DFT results

the reaction AlH(CH3)2* → AlH(CH3)* + CH3* on Al/Rh-terminated RhAl(110) precovered with 15.8 Al per nm² (1.01 nm² cell) was studied in rev-vdW-DF2 (remark: the surface itself rearranges), where its r(Al···C) of the scissile bond in the transition structure equals 2.68 Å, its TS imaginary mode frequency with a frozen slab (absolute value) equals 106 1/cm, its net Bader charge on the adsorbate in the activated complex equals -1.22 e and its ΔE_ZPE‡ for the forward reaction equals -0.02 eV.

Within rev-vdW-DF2, the reaction AlH(CH3)2* → AlH(CH3)* + CH3* on Al/Ni-terminated NiAl(110) precovered with 2.4 dmap per nm² (1.64 nm² cell, dmap: 1-dimethylamino-2-propoxide) (remark: the layer has a lower arrangement that the search missed) is found to have a r(Al···C) of the scissile bond in the transition structure of 2.91 Å, a TS imaginary mode frequency with a frozen slab (absolute value) of 67 1/cm, a net Bader charge on the adsorbate in the activated complex of -0.11 e and a ΔE_ZPE‡ for the forward reaction of -0.05 eV.